Simulation summary

Within r2SCAN meta-GGA, Ag6SiGeTe8 [Pm] is found to have a Si–neighbour distance averaged over the 4 closest atoms of 2.539 Å and a Ge–neighbour distance averaged over the 4 closest atoms of 2.615 Å.

Within HSE06 hybrid DFT, Ba2SnSiS6 [C2] is found to have a Si–neighbour distance averaged over the 4 closest atoms of 2.135 Å and a Sn–neighbour distance averaged over the 4 closest atoms of 2.379 Å.

Within r2SCAN meta-GGA, Zn4Si3GeO12 [Cm] is found to have a Si–neighbour distance averaged over the 4 closest atoms of 1.629 Å and a Ge–neighbour distance averaged over the 4 closest atoms of 1.742 Å.